Simulation summary

Formula  Space group  System  Theory  Result
NbWReS6  -  nanosheet, uniaxial ΔL/L_0 = +1% along the in-plane direction orthogonal to a shortest lattice vector  PBE  transverse in-plane strain ε_trans -0.231 %
Ta2WMo2  I4mm  +1.5% biaxial strain in the (001) plane  PBEsol  lattice constant a 3.227 angstrom; c-axis lattice parameter 15.80 angstrom; crystal density 14.89 g/cc; average nearest-neighbor distance 2.750 angstrom; shortest center-to-vertex distance in the W coordination polyhedron 2.724 angstrom; longest center-to-vertex distance in the W coordination polyhedron 3.227 angstrom
Cu2BiMn3O8  P31c  -  r2SCAN  net magnetization 0.71 μ_B/atom
ZB gallium(III) arsenide  -  +3% equibiaxial strain in (001), other strain components zero  r2SCAN  average nearest-neighbor distance 2.503 angstrom; shortest center-to-vertex distance in the Ga coordination polyhedron 2.503 angstrom; longest center-to-vertex distance in the Ga coordination polyhedron 2.503 angstrom